Ba3Y4O9 in R3
functional: r2SCAN
formation energy: -3.47 eV atom⁻¹

CsAgHfSe2S in Pnma
functional: r²SCAN+rVV10
formation energy: -1.34 eV atom⁻¹

Sc3CsO5 in Pnma
functional: a learned potential, on slabs that it relaxed and DFT didn't
area-weighted surface energy of the Wulff shape (MLIP-relaxed slabs, no DFT relaxation): 0.92 J/m^2
Wulff area fraction of the main facet family from slabs relaxed with a machine-learning potential but not with DFT: 57 %
Wulff shape flatness (MLIP-relaxed slabs, no DFT relaxation): 1.28
elongation of the Wulff construction from slabs optimized with a machine learning interatomic potential but not with DFT: 1.31
Wulff shape sphericity (MLIP-relaxed slabs, no DFT relaxation): 0.88

HgCdBe2Te4 in I-4
functional: DD-RSH-CAM with spin-orbit coupling
calculated bandgap difference (lowest direct − fundamental, DD-RSH-CAM): 0.00 eV

AuNi3N in Pm-3m, (211) surface plane
functional: PBEsol
E_surf: 1.96 J/m^2

AlInSe2 in C2/c
functional: HSE06
calculated band gap: 1.65 eV

Cs2P2S6 in Immm
functional: r2SCAN
G: 5 GPa
E: 13 GPa

MoTe2O7 in P21/c
functional: HSE06
calculated min. direct gap: 4.03 eV
bandgap calculated with spin–orbit coupling (SOC): 4.02 eV

TiCd14Se16 in P-42m
functional: r²SCAN+rVV10
bulk modulus B0: 46 GPa

pyrochlore Y2Ge2O7 in Fd-3m
functional: r²SCAN+rVV10
formation energy: -2.93 eV atom⁻¹

As2Se2S in Pnma
functional: r²SCAN+D4
hydrogenic acceptor ionization energy EA: 46.9 meV
orbit radius of an acceptor-bound hole in the hydrogenic model: 4.3 angstrom
static permittivity εs in the screened Coulomb potential of a point charge: 41.9

Cd12Hg2GdLiS16 in I-42m
functional: r²SCAN+rVV10
cell volume per atom: 25.1 A^3/atom